Computed values

| Formula | Symmetry | Case | Functional | Remark | Result |
|---|---|---|---|---|---|
| a-HfO2 with F coverage of 6.7 nm⁻² | - | intact adsorbed acetylacetone (enol), coverage 0.84 per nm² | r2SCAN on r2SCAN+rVV10 geometries | one small patch, and a learned potential made the glass; the surface is metastable, as it has a lower form | vacuum-level shift upon adsorption (vs. the adsorbate-free surface) -1.20 eV |
| adsorbed C2H5 on the iridium (111) surface already bearing 1.9 methylcyclopentadienyl groups per square nanometer | - | 1.61 nm² cell | rev-vdW-DF2 | this method missed its lab check on clean surfaces | ΔE_f [CH4(g)/H2(g) reference] 0.86 eV |
| molybdenum monophosphide (MoP) | P-6m2, hexagonal | free-standing wire, 1.91 nm across and running along [2-1-10],, 64 atoms per repeat, as Mo32P32, 300 K, current along the wire | RPBE on rescaled r2SCAN geometries | not checked against measurements | ballistic conductance G_b 15.2 G₀; ballistic conductance per unit cross-sectional area 0.409 ×10¹⁵ S/m²; area-normalized ballistic conductance relative to bulk 0.677; σ/σ_bulk (same constant τ) 0.313; relative contribution of the majority spin channel to the total ballistic conductance 51 % |
| sapphire (aluminum(III) oxide) | - | Pt interstitial defect (Pt_i), charge +1, spin 1/2, about C1 symmetry, nucleus: O with 4 Al at 1.91 to 2.03 Å and 1 Pt at 2.31 Å, 2.31 Å from the atom with the most spin | PBEsol on HSE06 geometries | - | isotropic hyperfine interaction with the oxygen-17 nucleus -57.8 MHz; ¹⁷O anisotropic hfi parameter (A∥ − a)/2 -14.4 MHz; ¹⁷O quadrupolar coupling constant C_Q 1.57 MHz; ∫(ρ↑ − ρ↓) dV over the atom's Voronoi cell 0.091 electrons |
| N on O's site with added F near the interface of amorphous SiO2 on amorphous InGaZnO4 | - | 3.0 Å into the amorphous InGaZnO4 from interface 1 | HSE06 | one site in one model; not checked against measurements | F binding energy with E_F at the conduction band edge of a-InGaZnO4 (free-atom reference, positive = bound) 3.00 eV |
| rs-AlN with 8.33 cation% Mg and 4.17 cation% V | - | stress-free, one quasi-random Al42Mg4V2N48 cell | r2SCAN+rVV10 | - | CN_eff(Al) 5.9; mean bond length at Al sites 2.022 Å; CN_eff(V) 5.4; mean bond length at V sites 1.961 Å; CN_eff(Mg) 6.0; mean bond length at Mg sites 2.106 Å |
| diffusion of the interstitial O along the Σ11 (113)[1-10] symmetric tilt grain boundary in L12 Al3Sc | - | - | r²SCAN | not checked against measurements | segregation energy of the defect from the Al3Sc lattice interior (negative = trapped at the boundary) -1.14 eV |
| amorphous Si2N2O with 1.7 NH2, 3.4 OH and 3.4 NH per nm² | - | Cl atom (bonded to Al; accepting an H bond from N; one of 3 alike) of intact adsorbed AlCl3, coverage 0.85 per nm² | HSE06 ΔSCF on r2SCAN+rVV10 geometries | not checked against measurements; one small patch, and a learned potential made the glass; the surface is metastable, as it has a lower form; a bond of the surface opens | ΔBE(Cl 2p3/2) vs. Cl bonded to Al in AlCl3(g) -3.20 eV |
| rhodium monosilicide (RhSi) | Pnma, orthorhombic | Sn-for-Si substitution (SnSi), rich limits set by the pure elements or spontaneous vacancies, ignoring other compounds | optB86b-vdW on r2SCAN geometries | not checked against measurements | solution energy of Sn under Rh-rich conditions, relative to bulk Sn -0.20 eV; solution energy of Sn under Si-rich conditions, relative to bulk Sn 1.37 eV |
| a Si vacancy near the interface of nitrided SiO2 on Si0.75Ge0.25(110) strained to Si | - | 8.5 Å into the Si0.75Ge0.25 from interface 1, at a site bonded to 3 Ge + 1 Si | r²SCAN | one site in one model; the same calculation in HSE06 missed its lab check | E_t − E_v (0/-1), Si0.75Ge0.25 0.29 eV |
| OH-terminated anatase TiO2(001) (4.7 terminal OH nm⁻²) | - | surface O atom (bonded to H and 2 Ti; 1.1 Å below the adsorbate-free surface's top heavy atom) beside the adsorbed product of the step O-TiCl3* + H2O → O-TiCl2(OH)* + HCl (earlier: TiCl4 binds at O-H and loses Cl as HCl), coverage 0.78 per nm² | HSE06 ΔSCF on r2SCAN+rVV10 geometries | its lab check passed, but had no case like this; the real surface's full reconstruction is left out; the product may have lower forms | binding energy E_b of the oxygen 1s level with respect to the vacuum level of the surface without adsorbates (calibrated to one measured line) 537.27 eV; ΔBE(O 1s) vs. the substrate peak 1.52 eV |
| Si(111), with one Cl on each top Si atom | - | etch step (*Si)2SiCl2 + Cl(g) → (*Si)SiCl3 + *Si• (Cl• breaking the Si-Si back bond; once the site has reacted with 1 Cl2), 1.15 nm² cell | r2SCAN+rVV10 | an adsorbed atom starts beneath the surface; includes the strain of a crowded layer | zero-point correction to the activation barrier from the adsorbed state -0.01 eV |